First-principles data

trigonal Mg3Hg2ZnTe6 in P3m1 by DFT (LDA) => mh* (harmonic average over directions) 0.142 m₀